DFT results

one adsorbed zinc atom at a step with a triangular microfacet (B type) on the (111) surface of iridium
functional: RPBE
remark: the same calculation in r2SCAN+rVV10 missed its lab check on metal adatoms
adsorption energy at the step's foot, from the free atom (negative if bound): -1.778 eV

B-Nb₂O₅, Ar interstitial
functional: r2SCAN with HSE06 band edges
remark: a lower state may be missing; the carriers may be the host's own; the host's gap is unsure; the carriers probably lie mostly on the host's atoms; the guest may have taken a host atom's site
transition level above valence band (+4/+3): 0.58 eV
transition level below conduction band (+4/+3): 3.48 eV
transition level above valence band (+3/+2): 1.64 eV
transition level below conduction band (+3/+2): 2.42 eV
transition level above valence band (+2/0): 1.99 eV
transition level below conduction band (+2/0): 2.07 eV